Simulation summary

DFT-r2SCAN run on magnesium at a coherent Σ3 (111)[1-10] twin boundary in face-centered cubic rhodium, substituting for Rh, 5.33 solute atoms per nm² finished: minimum Mg-Rh internuclear distance = 2.69 Å, net atomic charge of the Mg solute from Bader analysis = 1.61 e, increase in normal expansion over the pure, solute-free grain boundary = 0.05 Å